crystal; case; theory; remark; result
layered hexagonal (held flat) AlN with Er on 16.7% of the cation sites; stress-free, one quasi-random Al40Er8N48 cell; DFT-PBEsol; not checked against measurements; "cell length a 3.403 Å; cell parameter c 4.346 Å"
perovskite SrTiO3 with 1 Zr for Ti in 4 formula units; (001) film at 0% biaxial strain, space group P1, pseudocubic axes a ≤ b; DFT-PBEsol; "not checked against measurements; for one orientation of the dopants"; "a-axis length 3.947 Å; cell length b 3.947 Å; unit-cell edge length c 3.968 Å; cell volume divided by the number of formula units 61.82 Å^3; average bond angle at the anions bridging octahedra 165.3 °; maximum deviation of the cell angles from 90° 0.1 °"
Mg-Ta co-doped h-BN-like AlN (16.7% Mg, 8.33% Ta of cation sites), constrained to be planar; stress-free, one quasi-random Al36Mg8Ta4N48 cell; r²SCAN+rVV10; not checked against measurements; "cell length a 3.368 Å; cell parameter c 4.186 Å"
perovskite SrTiO3 with 7 Ba for Sr in 8 formula units; one quasi-random cell, stress-free, space group R3m, pseudocubic axes a ≤ b ≤ c; r²SCAN+rVV10; not checked against measurements; "a-axis length 3.992 Å; cell length b 3.992 Å; unit-cell edge length c 3.992 Å; cell volume divided by the number of formula units 63.60 Å^3; average bond angle at the anions bridging octahedra 172.6 °; maximum deviation of the cell angles from 90° 0.1 °"
rock salt GaN with B on 4.17% of the cation sites; stress-free, one quasi-random Ga46B2N48 cell; DFT (LDA); not checked against measurements; cell length a 4.198 Å
h-BN-like AlN with 33.3% Sc substitution on the cation sublattice, layers constrained to be planar; clamped to the wurtzite phase's (0001) plane at +3% biaxial strain, one quasi-random Al32Sc16N48 cell; DFT-r2SCAN; not checked against measurements; "cell length a 3.361 Å; cell parameter c 4.369 Å"
wz-ZnO:Li,Sc with 8.33% Li and 8.33% Sc as percentages of all cation sites; stress-free, one quasi-random Zn40Li4Sc4O48 cell; r²SCAN+rVV10; not checked against measurements; "cell length a 3.254 Å; cell parameter c 5.130 Å"
anatase-type TiO₂ containing 1 interstitial H and 1 Ti-site La for every 8 formula units; lowest arrangement found, stress-free, space group P1, the ideal anatase cell's axes a ≤ b; r²SCAN+rVV10; not checked against measurements; "a-axis length 3.738 Å; cell length b 3.750 Å; unit-cell edge length c 10.473 Å; cell volume divided by the number of formula units 36.68 Å^3; maximum deviation of the cell angles from 90° 2.0 °"
polar Pca2₁ phase of HfO₂ with 6.25 cat.% Al and 6.25 cat.% Nb; (001) film at 0% biaxial strain, one quasi-random Hf28Al2Nb2O64 cell; DFT-PBEsol; not checked against measurements; "cell length a 5.230 Å; b-axis length 4.980 Å; cell parameter c 5.020 Å"
anatase-phase TiO₂ in which 1 Zn and 1 W replace Ti atoms in a cell of 8 formula units; lowest arrangement found, stress-free, space group P-42m, the ideal anatase cell's axes a ≤ b; r²SCAN+rVV10; not checked against measurements; "a-axis length 3.780 Å; cell length b 3.780 Å; unit-cell edge length c 9.697 Å; cell volume divided by the number of formula units 34.64 Å^3"
wurtzite GaN with Li on 4.17% of the cation sites and Si on 8.33% of the cation sites; stress-free, one quasi-random Ga42Si4Li2N48 cell; DFT (LDA); not checked against measurements; "cell length a 3.135 Å; cell parameter c 5.102 Å"
wurtzite AlN with Ca on 16.7% of the cation sites and Ti on 16.7% of the cation sites; (0001) film at +3% biaxial strain, one quasi-random Al32Ca8Ti8N48 cell; DFT (LDA); not checked against measurements; "cell length a 3.326 Å; cell parameter c 4.866 Å"